amorphous HfO2 with 6.7 OH/nm², reaction O-H* + GaCl3 → O-GaCl2* + HCl, 1.19 nm² periodic slab, gas held at 10 Pa by transition-state theory on ωB97M-V//r2SCAN+rVV10 (remark: r2SCAN+rVV10 missed its lab check on sticking probabilities; a lower path may exist; an upper limit; one patch of a glass that a learned potential made; the products lie above the transition state; the saddle covers only an earlier part of the step; with estimated vibrations) -> base-10 logarithm of the reactive sticking coefficient, 250 °C 0.0
clean Cu(111) surface, reaction C6H5S* + H2O → PhSH + OH* at a full inhibitor layer of benzenethiol (bound by PhSH → C6H5S* + ½ H2; 5.4 per nm²), lateral cell area: 1.48 nm² by r2SCAN+rVV10 -> Bader net atomic charge of the reacting S at the saddle point -0.31 e, Bader net atomic charge of the reacting O at the saddle point -1.16 e, Bader net atomic charge of the reacting H at the saddle point 0.35 e
amorphous Al2O3 with 7.2 OH/nm², reaction [C6H6N]* + GaCl3 → Cl* + [C6H6N]GaCl2 at a full inhibitor layer of aniline (bound by aniline + OH* → C6H6N* + H2O; 4.5 per nm²), less one molecule per cell,, 1.11 nm² periodic slab, gas held at 10 Pa by transition-state theory on ωB97M-V//r2SCAN+rVV10 (remark: not checked against measurements; from a constrained structure, not a true saddle; one patch of a glass that a learned potential made; the slab has a lower form; with estimated vibrations) -> log10 of the net rate per site in s⁻¹ at 150 °C, for this reaction in the absence of competing ones 0.5, log10 of the net rate per site in s⁻¹ at 250 °C, for this reaction in the absence of competing ones 2.3, log10 of the net rate per site in s⁻¹ at 350 °C, for this reaction in the absence of competing ones 2.3
OH-terminated α-cristobalite SiO2(101) (single silanols, 4.9 OH/nm²), HfCl4 adsorbed on a full inhibitor layer of (dimethylamino)trimethylsilane (bound by SiMe3(NMe2) + H* → SiC3H9* + C2H7N; 2.5 per nm²), less one molecule per cell,, lateral cell area: 1.63 nm² by transition-state theory on rev-vdW-DF2//r2SCAN+rVV10 (remark: not checked against measurements; with estimated vibrations) -> Arrhenius E_des for intact molecular desorption at 250 °C 0.91 eV, log10 of the first-order rate constant for molecular desorption in s⁻¹ at 150 °C 7.3, log10 of the first-order rate constant for molecular desorption in s⁻¹ at 250 °C 9.4, log10 of the first-order rate constant for molecular desorption in s⁻¹ at 350 °C 10.8
Si(110) covered by a monolayer of hydrogen (one atom bound to each uppermost Si), reaction Si-H* + Ge2H6 → Si-GeH2(GeH3)* + H2, lateral cell area: 1.25 nm² by optB88-vdW//r2SCAN+rVV10 (remark: r2SCAN+rVV10 missed its lab check on barriers; a lower path may exist) -> activation barrier relative to the adsorbed state 2.54 eV, apparent activation energy relative to the separated reactants 2.18 eV
bare W(110), reaction Ru(EtCp)2 → C14H17Ru* + H* (by C-H scission; Ru(EtCp)2 = bis(ethylcyclopentadienyl)ruthenium) at a full inhibitor layer of aniline (bound by aniline → C6H6N* + ½ H2; 2.7 per nm²), less one molecule per cell,, 1.48 nm² cell by rev-vdW-DF2//r2SCAN+rVV10 (remark: not checked against measurements; a spectator ligand has slipped on or left its metal) -> energy of the adsorbed products relative to the separated reactants -0.99 eV
clean TiN(100), reaction ZnEt2 → ZnEt* + Et* (ZnEt2 = diethylzinc) at a full inhibitor layer of butanethiol (bound by BuSH → C4H9S* + ½ H2; 5.6 per nm²), less one molecule per cell,, lateral cell area: 1.78 nm² by optB88-vdW//r2SCAN+rVV10 (remark: not checked against measurements; other bonds change too; the inhibitors move aside, over an unknown barrier; the reference layer relaxed to a lower form; the top may be a constrained point on the way into the layer) -> apparent activation energy relative to the separated reactants 0.44 eV, inhibitor-induced shift in transition-state energy (inhibited minus uninhibited surface, each at its best site) 0.28 eV
distorted bare cubic TaN(100) surface, reaction SiMe3(NMe2) → SiMe3* + NMe2* (SiMe3(NMe2) = (dimethylamino)trimethylsilane), 1.54 nm² periodic slab, gas held at 10 Pa by transition-state theory on optB88-vdW//r2SCAN+rVV10 (remark: r2SCAN+rVV10 missed its lab check on sticking probabilities; a structure isn't fully relaxed; its electronic state is in doubt; the ideal slab's distortion is peculiar to this cell; the product can fall back, so it assumes a further step that takes 1 s; the saddle may be that of another motion) -> log10 of the net rate per site in s⁻¹ at 150 °C, for this reaction in the absence of competing ones 0.8, log10 of the net rate per site in s⁻¹ at 250 °C, for this reaction in the absence of competing ones -2.2, log10 of the net rate per site in s⁻¹ at 350 °C, for this reaction in the absence of competing ones -4.2, log10 of the net rate per site in s⁻¹ at 450 °C, for this reaction in the absence of competing ones -5.6
clean Ru(0001) surface, reaction Hf(MeCp)2Me2 → Hf(MeCp)2Me* + Me* (Hf(MeCp)2Me2 = dimethylbis(methylcyclopentadienyl)hafnium), lateral cell area: 1.57 nm² by optB88-vdW//r2SCAN+rVV10 (remark: r2SCAN+rVV10 missed its lab check on barriers; a higher saddle may lie on the way; a lower path may exist) -> apparent activation energy relative to the separated reactants -1.82 eV
amorphous Si3N4 surface with 4.3 NH2 nm⁻² and 4.3 NH nm⁻², reaction Si(NCO)4 → SiC4N4O4* (in which the surface's Si-N bond parts), lateral cell area: 1.16 nm² by r2SCAN+rVV10 (remark: its edge-sharing tetrahedra may be unusually reactive; one patch of a glass that a learned potential made; the reference surface relaxed to a lower form; the slab has a lower form; the surface rearranged as it relaxed) -> d(N–Si) of the new bond in the product 1.76 Å, d(C–N) of the new bond in the product 1.33 Å, d(Si–O) of the new bond in the product 2.02 Å
non-crystalline RuO2 skin on Ru(0001) carrying 3.8 OH groups per nm² (native oxide of ruthenium, modelled), reaction O-H* + Ti(NMe2)4 → O-Ti(NMe2)3* + HNMe2 (Ti(NMe2)4 = tetrakis(dimethylamido)titanium), lateral cell area: 1.57 nm² by RPBE//r2SCAN+rVV10 (remark: r2SCAN+rVV10 missed its lab check on barriers; a structure isn't fully relaxed; its electronic state is in doubt; one patch of a glass that a learned potential made) -> apparent activation energy relative to the separated reactants 0.72 eV
bare Mo(110), MoCl5 adsorbed on a full inhibitor layer of benzenethiol (bound by PhSH → C6H5S* + ½ H2; 2.0 per nm²), less one molecule per cell,, 1.54 nm² cell, gas at 10 Pa by transition-state theory on r2SCAN+rVV10 (remark: not checked against measurements; with estimated vibrations) -> log10(equilibrium coverage) of the molecularly adsorbed species at 400 °C, as a fraction of sites and with reactions neglected 0.0